Computed values

At the DFT-PBE level, orthorhombic TaNb3C4 in Cmmm ((001) plane strained biaxially by +2%) shows a lattice constant a of 6.463 Å, a lattice constant b of 9.146 Å, a lattice constant c of 3.133 Å, a density of 9.104 g/cm³, a mean distance to the nearest neighbour of 2.248 Å and a shortest distance from C to its first shell of neighbours of 2.239 Å.

At the DFT-PBEsol level, tetragonal GeS2 in I-42d (-0.5% biaxial strain in the (110) plane) shows a hole mass (harmonic mean over directions) of 0.571 m_e, an energy relative to the unstrained cell of 0.268 meV/atom and a mean in-plane stress, positive in tension of -0.214 GPa.